DFT results

kesterite Ag₂ZnSnTe₄; HSE06 with spin-orbit coupling where it matters, at 300 K; n-type DOS effective mass m_d* at the HSE06 level: 0.09 m0
CdAlSbS (R3m, #160); HSE06 with spin-orbit coupling where it matters, at 300 K; n-type DOS effective mass m_d* at the HSE06 level: 0.18 m0
BaAu2SiSe4 (C2221), carriers: electrons; HSE06 with spin-orbit coupling where it matters, at 300 K; n-type DOS effective mass m_d* at the HSE06 level: 0.32 m0
HgIn₂S₄ (Fd3̄m, #227); HSE06 with spin-orbit coupling where it matters, at 300 K; n-type DOS effective mass m_d* at the HSE06 level: 0.10 m0
SbCl4F (I-4); HSE06 with spin-orbit coupling where it matters, at 300 K; n-type DOS effective mass m_d* at the HSE06 level: 0.70 m0
ZnAlAsS (R3m, #160); HSE06 with spin-orbit coupling where it matters, at 300 K; n-type DOS effective mass m_d* at the HSE06 level: 0.20 m0
NbSeSCl₂ (C2/m, #12), carriers: electrons; HSE06 with spin-orbit coupling where it matters, at 300 K; n-type DOS effective mass m_d* at the HSE06 level: 2.41 m0
ordered BiSbTe₁.₅Se₁.₅ (R3m, #160); HSE06; n-type DOS effective mass m_d* at the HSE06 level: 0.43 m0; HSE06 conduction-band complexity factor: 3; smallest principal electron effective mass (HSE06): 0.15 m0; largest principal electron effective mass (HSE06): 0.66 m0; minimum vertical separation between the two lowest conduction bands near the CBM (HSE06): 0.10 eV; assured Fermi surface complexity factor for electrons from HSE06: 3
Ag2HgSnTe2Se2 (C2), carriers: electrons; HSE06 with spin-orbit coupling where it matters, at 300 K; n-type DOS effective mass m_d* at the HSE06 level: 0.06 m0
CuGa2AsSe2 (I-4m2); HSE06 with spin-orbit coupling where it matters, at 300 K; n-type DOS effective mass m_d* at the HSE06 level: 0.09 m0
defect chalcopyrite CdIn2Se4 (I-4); HSE06 with spin-orbit coupling where it matters, at 300 K; n-type DOS effective mass m_d* at the HSE06 level: 0.15 m0
ScNbNi₂Sn₂ (R3m, #160); HSE06 with spin-orbit coupling where it matters, at 300 K; n-type DOS effective mass m_d* at the HSE06 level: 1.99 m0
PtSi₃P₂ (P1, #1); HSE06 with spin-orbit coupling where it matters, at 300 K; n-type DOS effective mass m_d* at the HSE06 level: 0.37 m0
Tl2HgSnSe4 (I-42m); HSE06 with spin-orbit coupling where it matters, at 300 K; n-type DOS effective mass m_d* at the HSE06 level: 0.58 m0
Cu₂GaBS₄ (I4̄, #82), carriers: electrons; HSE06 with spin-orbit coupling where it matters, at 300 K; n-type DOS effective mass m_d* at the HSE06 level: 0.76 m0
spinel CuInSnS₄ (Imma, #74); HSE06 with spin-orbit coupling where it matters, at 300 K; n-type DOS effective mass m_d* at the HSE06 level: 0.71 m0
Ba₂TiO₄ (P2₁/c, #14), carriers: electrons; HSE06 with spin-orbit coupling where it matters, at 300 K; n-type DOS effective mass m_d* at the HSE06 level: 0.78 m0
Zn₃Ga₂Se₆ (R3, #146); HSE06 with spin-orbit coupling where it matters, at 300 K; n-type DOS effective mass m_d* at the HSE06 level: 0.18 m0
CdSb₂F₈ (C2/c, #15), carriers: electrons; HSE06 with spin-orbit coupling where it matters, at 300 K; n-type DOS effective mass m_d* at the HSE06 level: 1.00 m0